Calculated properties

surface-bound COH on PtSi (011) in the b < a < c axis setting, Si-terminated / rev-vdW-DF2 (remark: the surface itself rearranges) / net charge of the adsorbed species by Bader analysis -1.14 e / work function change upon adsorption at one adsorbate per 1.58 nm² -0.25 eV / maximum harmonic vibrational wavenumber of the adsorbate 3521 cm^-1
HF on O-terminated TiN(111), with a full O layer occupying the next N layer's sites, adsorbed as the whole molecule, 1.08 per square nanometre / r2SCAN+rVV10 (remark: an idealized termination) / net charge of the adsorbed species by Bader partitioning -0.03 e / adsorption-induced work function change 0.76 eV
Hf(OiPr)4 adsorbed on amorphous SiO2 with 4.1 F per nm², adsorbed as the whole molecule, 0.69 per square nanometre / r2SCAN+rVV10 (remark: one small patch, and a learned potential made the glass; the surface is metastable, as it has a lower form) / net charge of the adsorbed species by Bader partitioning 0.03 e / adsorption-induced vacuum level shift -0.78 eV
Mo(cyclo[CCHCHCHCH])Cp adsorbed on Mo(111) / rev-vdW-DF2 / net charge of the adsorbed species by Bader analysis -1.25 e / work function change upon adsorption at one adsorbate per 1.55 nm² -0.32 eV / maximum harmonic vibrational wavenumber of the adsorbate 3110 cm^-1
ZrCl4/Si(100)-p(2×2), clean surface with buckled dimers, adsorbed as the whole molecule, 0.85 per square nanometre / r2SCAN+rVV10 (remark: partly dissociated, with a bond stretched by over 18%; at best metastable, as a reacted form is lower in r2SCAN+rVV10) / net charge of the adsorbed species by Bader partitioning -0.65 e / adsorption-induced vacuum level shift 0.50 eV
SiMe3(NMe2) adsorbed on bare W(110), coverage 0.88 per nm², intact / r2SCAN+rVV10 / net charge of the adsorbed species by Bader partitioning -0.08 e / adsorption-induced work function change -1.49 eV
CHCC surface species on an MoSi2(112) slab (tetragonal, Si-terminated) / rev-vdW-DF2 / net charge of the adsorbed species by Bader analysis -2.31 e / work function change upon adsorption at one adsorbate per 1.24 nm² -0.12 eV / maximum harmonic vibrational wavenumber of the adsorbate 3060 cm^-1
RuCl2(CO)2 on the (0001) surface of ruthenium precovered with 5.9 chlorine atoms per nm², cell cross-section 1.02 nm^2 / rev-vdW-DF2 / net charge of the adsorbed species by Bader analysis -0.57 e / work function change upon adsorption, ΔΦ 0.40 eV / maximum harmonic vibrational wavenumber of the adsorbate 1995 cm^-1
SiPh(OMe)3 adsorbed on amorphous Si3N4 with 4.3 NH2 and 4.3 NH per nm², coverage 0.43 per nm², intact / r2SCAN+rVV10 (remark: one small patch, and a learned potential made the glass; the surface is metastable, as it has a lower form) / net charge of the adsorbed species by Bader partitioning 0.00 e / adsorption-induced vacuum level shift -0.16 eV
NF3 adsorbed at the a-Al2O3 surface with an F density of 7.2 per nm², adsorbed as the whole molecule, 0.90 per square nanometre / r2SCAN+rVV10 (remark: partly dissociated, with a bond stretched by over 18%; one small patch, and a learned potential made the glass; the surface is metastable, as it has a lower form; at best metastable, as a reacted form is lower in r2SCAN+rVV10) / net charge of the adsorbed species by Bader partitioning -0.02 e / adsorption-induced vacuum level shift -0.68 eV
Nb(CH3)3Cl adsorbed on the Si-terminated NbSi2(10-12) surface / rev-vdW-DF2 (remark: some starts fell apart, so it may be short-lived) / net charge of the adsorbed species by Bader analysis -0.87 e / work function change upon adsorption at one adsorbate per 1.53 nm² -0.41 eV / maximum harmonic vibrational wavenumber of the adsorbate 3015 cm^-1
H atom adsorbed on Ir(111) at a NH precoverage of 5.8 nm⁻², cell cross-section 1.03 nm^2 / rev-vdW-DF2 / net charge of the adsorbed species by Bader analysis -0.12 e / work function change upon adsorption, ΔΦ 0.02 eV / maximum harmonic vibrational wavenumber of the adsorbate 2077 cm^-1
AlMe3 adsorbed on the bare rhodium (111) surface, adsorbed as the whole molecule, 1.01 per square nanometre / r2SCAN+rVV10 / net charge of the adsorbed species by Bader partitioning 0.81 e / adsorption-induced work function change -0.66 eV
CH2NCH on Al-terminated θ-CuAl2(001) / rev-vdW-DF2 / net charge of the adsorbed species by Bader analysis -1.57 e / work function change upon adsorption at one adsorbate per 1.46 nm² -0.38 eV / maximum harmonic vibrational wavenumber of the adsorbate 3113 cm^-1
adsorbed BCl on Cu(111) / rev-vdW-DF2 / net charge of the adsorbed species by Bader analysis -0.06 e / work function change upon adsorption at one adsorbate per 0.9 nm² -0.05 eV / maximum harmonic vibrational wavenumber of the adsorbate 913 cm^-1
AlH(N(CH3)2)* on Al-terminated RuAl(100) / rev-vdW-DF2 / net charge of the adsorbed species by Bader analysis -0.98 e / work function change upon adsorption at one adsorbate per 1.07 nm² 0.12 eV / maximum harmonic vibrational wavenumber of the adsorbate 3007 cm^-1